crystal; symmetry; case; method; result
B₈N₃P₄As; Pmm2; neutral B antisite on the As site (B_As), 64-atom cell, from the pure elements; r²SCAN; formation energy 0.2 eV
Ag₄Br₃I; I4̄2m; -; r²SCAN; "lattice constant a 6.327 Å; lattice constant c 12.63 Å"